A (0001)-oriented surface of ecandrewsite (zinc metatitanate) (9.2 Å film) was studied in PBEsol, where its VBM depth below vacuum equals 6.49 eV.

Within r2SCAN, a neutral vacancy on the Se sublattice (V_Se) in a sheet of WSeTe (36-atom cell) is found to have a VBM depth below vacuum of 4.93 eV.

A neutral vacancy on the Al sublattice (V_Al) (site 3 of 3) in Al3GaSb2As2 (space group Pm) (32-atom cell) was studied in PBEsol+D3 (remark: doubtful: the moment doesn't fit the electron count, so bands are partly filled on this k-mesh), where its total spin magnetic moment of the cell equals 0.897 Bohr magnetons and its largest local spin magnetic moment μ_spin equals 0.144 Bohr magnetons.

Neutral O at an interstitial site (O_i) in cubic perovskite cesium calcium fluoride (35-atom cell) was studied in PBE, where its greatest distance moved by any host atom equals 0.924 Å.